Calculated properties

We ran DFT (PBE) on monoclinic AlGa2InO6 [Cm] (+2% uniaxial strain along [001]) and found that its effective mass of electrons is 0.24 m₀.
When CuO (monoclinic, C2/c) is measured, the formation enthalpy is -157.3 kJ/mol. When tetragonal CuO [P42/mmc] is calculated with DFT (PBEsol) (remark: doubtful), the formation energy per atom is -0.6 eV atom⁻¹.
When orthorhombic Mn2SnV [Ama2] is calculated with DFT (PBE) (remark: doubtful), the electronic density of states at the Fermi level N(EF) is 0.755 states/eV per atom, the spin polarisation near the Fermi level is 0.42 % and the maximum site-projected spin moment is 2.156 μ_B.
As measured, AgInO2 (R-3m) has a band gap of 2.0 eV. When 2H-AgInO2 [P63/mmc] is calculated with HSE06@PBE, the computed E_gap is 1.4 eV.
When monoclinic AsNb3P2 [Cm] (+4.5% biaxial strain in the (001) plane) is calculated with DFT (PBEsol), the lattice parameter a is 12.40 Å, the lattice parameter b is 3.507 Å, the c is 9.773 Å, the D_calc is 6.792 g/cm^3, the average nearest-neighbor distance is 2.559 Å and the shortest center-to-vertex distance in the As coordination polyhedron is 2.613 Å.
When orthorhombic CaCr2O9Ti2 [Pmmn] is calculated with PBE+U, the lattice parameter a is 3.743 Å, the lattice parameter b is 14.33 Å and the c is 6.667 Å.
When PtNi2IrGe2Si2 [Pm] is calculated with DFT (PBEsol), the avg. NN distance at the Ir site (10 neighbors) is 2.636 Å.
When monoclinic AlAs2Ga3Sb2 [Cm] is calculated with DFT (PBEsol) (remark: without LO-TO splitting), the highest-frequency Γ mode without LO–TO splitting is 350 1/cm.
When AgFeTiO4 [Imma] is calculated with PBE+U, the formation energy per atom is -2.1 eV atom⁻¹.
In experiments on Al2MgO4 (Fd-3m), the density is 3.6 g/cm³ (spinel, 298 K) and a = 8.09 Å. We ran DFT (PBEsol) on Al2MgO4 spinel and found that its D_calc is 3.549 g/cm^3, its average nearest-neighbor distance is 1.926 Å, its lattice parameter a is 8.106 Å and its avg. NN distance at the Al site (6 neighbors) is 1.923 Å.
Experiment gives unstrained AlNi (CsCl structure, Pm-3m) a band gap of 0 eV (metallic, no gap). We ran DFT (PBEsol) on β-AlNi (+4.5% biaxial strain in the (111) plane) and found that its computed E_gap is 0.0 eV.
When monoclinic Al3O6Sc [Cm] (+3.6% biaxial strain in the (100) plane, other dimensions held) is calculated with WC, the E_strain is 33.27 meV/atom and the mean in-plane stress σ∥ (positive = tensile) is 13.36 GPa.
When rhombohedral CdGa5P4 [R3m] is calculated with SevenNet-0 (machine-learned potential), the formation energy per atom is -0.3 eV atom⁻¹.
We ran DFT (PBE) on trigonal AuKO6Se [P312] (at 8 GPa) and found that its computed E_gap is 1.6 eV.
We ran r2SCAN meta-GGA on AlBN2 [P-4m2] (+1% biaxial strain in the (100) plane) and found that its volume is 8 Å3/atom.
When orthorhombic CoCu2Ni [Imm2] (+3% uniaxial strain along [001]) is calculated with DFT (PBEsol), the DOS within ~0.2 eV of EF is 1.109 states/eV per atom, the mean carrier speed at the Fermi energy is 2.438 10⁵ m/s, the spin polarisation near the Fermi level is -66.36 %, the maximum site-projected spin moment is 1.567 μ_B, the E_strain is 6.734 meV/atom and the uniaxial normal stress (compression negative) is 6.551 GPa.